Task: estimate the r²SCAN result for a (111)-oriented surface of tetragonal Pt<sub>5</sub>ZnSi (space group P4/mmm).
Answer: electron work function 5.1 eV

Task: estimate the r²SCAN result for a (013)-oriented surface of orthorhombic FeIr<sub>2</sub> (space group Immm).
Answer: electron work function 5.3 eV

Task: estimate the r²SCAN result for a (013)-oriented surface of orthorhombic HfPdGa<sub>2</sub> (space group Pnma).
Answer: electron work function 4.4 eV

Q: What does r²SCAN give for a (01-12)-oriented surface of Mg<sub>2</sub>Ni<sub>3</sub>Si Laves phase (nonmagnetic calculation)?
A: The electron work function is 4.2 eV.

Task: estimate the r²SCAN result for the (211) surface of Nb3Si2 (space group P4/mbm).
Answer: electron work function 4.2 eV

Task: estimate the r2SCAN+rVV10 result for a (100)-oriented surface of orthorhombic LiGe<sub>2</sub>Te<sub>3</sub> (space group Pnma).
Answer: electron work function 4.9 eV

Task: estimate the r²SCAN result for a (1-22)-oriented surface of triclinic Li<sub>3</sub>Cu<sub>8</sub> (space group P-1).
Answer: electron work function 4.0 eV

Task: estimate the r2SCAN+rVV10 result for the (001) surface of La2SnTe (space group C2/c).
Answer: electron work function 3.6 eV

Q: What does r²SCAN give for a (100)-oriented surface of monoclinic Sc<sub>2</sub>Ta<sub>3</sub>Ge<sub>4</sub> (space group P2<sub>1</sub>/c)?
A: The electron work function is 4.7 eV.

Q: What does r²SCAN give for a (101)-oriented surface of L10 FeAu?
A: The electron work function is 4.9 eV.

Task: estimate the r²SCAN result for the (112) surface of MgIrGe (space group Pnma).
Answer: electron work function 4.3 eV

Q: What does r²SCAN give for the (100) surface of Y3BCl3 (space group I4132)?
A: The electron work function is 2.5 eV.

Q: What does r2SCAN+rVV10 give for a (011)-oriented surface of orthorhombic ThNi<sub>3</sub>B (space group Imma) (nonmagnetic calculation)?
A: The electron work function is 3.4 eV.

Task: estimate the GGA-PBEsol result for the (0001) surface of SrIn3 (space group P63/mmc).
Answer: electron work function 3.2 eV

Q: What does r²SCAN give for a (110)-oriented surface of tetragonal Ni<sub>3</sub>Zn (space group I4/mmm)?
A: The electron work function is 4.3 eV.

Task: estimate the r²SCAN result for a (111)-oriented surface of tetragonal Hf<sub>2</sub>ZrSi<sub>2</sub> (space group P4/mbm).
Answer: electron work function 4.2 eV

Task: estimate the r²SCAN result for a (102)-oriented surface of tetragonal Ba<sub>2</sub>BiF<sub>2</sub> (space group I4/mmm).
Answer: electron work function 2.7 eV

Q: What does r²SCAN give for a (211)-oriented surface of cubic Ti<sub>2</sub>TcOs (space group Fm-3m)?
A: The electron work function is 4.0 eV.

Task: estimate the r²SCAN result for a (001)-oriented surface of MoSi2-type Zr<sub>2</sub>Pd.
Answer: electron work function 4.3 eV

Task: estimate the r²SCAN result for the (101) surface of Nb5Ru (space group Cmmm).
Answer: electron work function 3.8 eV

Task: estimate the r²SCAN result for a (10-1)-oriented surface of monoclinic La<sub>6</sub>As<sub>5</sub>Se (space group C2/m).
Answer: electron work function 3.1 eV

Task: estimate the r²SCAN result for a (013)-oriented surface of orthorhombic TaNiGe (space group Pnma) (nonmagnetic calculation).
Answer: electron work function 4.5 eV

Q: What does RPBE give for a (201)-oriented surface of monoclinic Ni<sub>5</sub>B<sub>2</sub> (space group C2/c) (nonmagnetic calculation)?
A: The electron work function is 4.8 eV.

Q: What does r²SCAN give for a (100)-oriented surface of orthorhombic MnIrO<sub>4</sub> (space group Cmmm)?
A: The electron work function is 6.5 eV.

Q: What does r²SCAN give for a (210)-oriented surface of A15 Mo<sub>3</sub>Sn (space group Pm-3n)?
A: The electron work function is 4.3 eV.

Q: What does r²SCAN give for the (001) surface of MnP-type NiSi (space group Pnma) (no spin)?
A: The electron work function is 4.5 eV.
When NiSi (Pnma) is measured, the work function is 4.82 eV.

Q: What does r²SCAN give for a (11-1)-oriented surface of monoclinic Rh<sub>4</sub>Al<sub>13</sub> (space group C2/m)?
A: The electron work function is 4.2 eV.

Task: estimate the r²SCAN result for a (100)-oriented surface of cubic Cu<sub>5</sub>Zn<sub>8</sub> (space group I-43m).
Answer: electron work function 4.5 eV

Q: What does r²SCAN give for a (103)-oriented surface of tetragonal VFe<sub>4</sub>Co (space group P4/mmm)?
A: The electron work function is 4.8 eV.

Q: What does GGA-PBEsol give for a (310)-oriented surface of tetragonal SrNi<sub>4</sub>Sn<sub>2</sub> (space group I4/mcm) (nonmagnetic calculation)?
A: The electron work function is 3.9 eV.

Task: estimate the r²SCAN result for a (10-11)-oriented surface of hexagonal SmRh<sub>3</sub>Si<sub>2</sub> (space group P6/mmm).
Answer: electron work function 4.3 eV

Task: estimate the r²SCAN result for a (331)-oriented surface of cubic ZrCu<sub>2</sub>Cd (space group Fm-3m).
Answer: electron work function 4.2 eV